Compound & Symmetry & Case & Method & Remark & Result & experiment \\
\hline
LaCu2BiO2Se2 & Cmm2, #35 & using the LaCu2BiO2Te2 cell parameters & r2SCAN & - & median energy of optical transitions 3.660 eV & - \\
Cd5Be3S7Te & Cm, #8 & -2% axial strain in the [010] direction & r2SCAN & - & mean atomic volume 21.5 Å³ per atom & - \\
B13P2 & R-3m, #166 & - & SCAN & doubtful: it includes the strain energy of another functional's geometry & enthalpy of formation 0.08 eV atom⁻¹ & formation enthalpy = -167 kJ/mol (298 K) \\
C6H14O5 & C2, #5 & - & rVV10 & - & electron band mass 2.72 mₑ & - \\
intermetallic Y4Sc3 & I4/mmm, #139 & - & PBEsol & - & lowest q = 0 optical phonon frequency ν_opt (minus sign if imaginary) 53.09 cm^-1 & - \\
V2Pt3S3Se7 & P3m1, #156 & - & vdW-DF-C09 & - & magnetization M 0.17 μB/atom & - \\
MgCdHg2Se4 & P3m1 & -3% biaxial strain in the (0001) plane, other dimensions held & PET-OMAD-S (machine-learned potential) & - & energy relative to the unstrained structure 18.44 meV/atom; direction-averaged in-plane stress σip (positive for tension) -3.751 GPa & - \\
intermetallic MnNiSn & P63/mmc, #194 & - & HSE06 & - & magnetization M 1.37 μB/atom & - \\
intermetallic Ta2RhPt & Cmmm, #65 & - & RPA@r²SCAN & - & enthalpy of formation -0.59 eV atom⁻¹ & - \\
PbMg4S3Se2 & I4mm, #107 & using the PbCd4S3Se2 cell parameters & PBEsol & - & theoretical band-gap energy 0.25 eV & - \\
C3H5As3O8 & Cmc21, #36 & - & SevenNet-l3i5+D3(BJ) (machine-learned potential) & - & enthalpy of formation -0.55 eV atom⁻¹ & - \\
intermetallic TiMnRh2 & P4/mmm, #123 & - & MACE-MPA-0 (machine-learned potential) & not the ground state & mean atomic volume 14.4 Å³ per atom & - \\